Simulation summary

Ta3Cu2 in I4/mmm, neutral Cu vacancy, supercell of 25 atoms, under copper-rich conditions
functional: DFT-HSE06
remark: doubtful: it includes the strain energy of another functional's geometry
defect formation energy: 1.62 eV